amorphous SiO2 with 4.1 OH per nm², reaction [C6H5O3P]H* + MoO2Cl2 → [C6H5O3P]MoO2Cl* + HCl at a full inhibitor layer of phenylphosphonic acid (bound by PhPO3H2 + OH* → PC6H6O3* + H2O; 3.4 per nm²), 1.45 nm² cell
functional: r²SCAN+rVV10
remark: one patch of a glass that a learned potential made; the slab has a lower form
reacting H-Cl distance at the transition state: 3.74 Å
reacting Mo-O distance at the transition state: 3.14 Å
reacting O-H distance at the transition state: 1.02 Å
reacting Mo-Cl distance at the transition state: 2.36 Å

amorphous HfO2 film surface with an areal OH density of 6.7/nm², reaction [C2H4S2]H* + HfCl4 → [C2H4S2]HfCl3* + HCl at a full inhibitor layer of 1,2-ethanedithiol (bound by ethanedithiol + OH* → C2H5S2* + H2O; 3.3 per nm²), less one molecule per cell,, 1.19 nm² cell
functional: r²SCAN+rVV10
remark: one patch of a glass that a learned potential made
reacting H-Cl distance at the transition state: 1.34 Å
reacting Hf-S distance at the transition state: 2.56 Å
reacting S-H distance at the transition state: 2.06 Å
reacting Hf-Cl distance at the transition state: 3.33 Å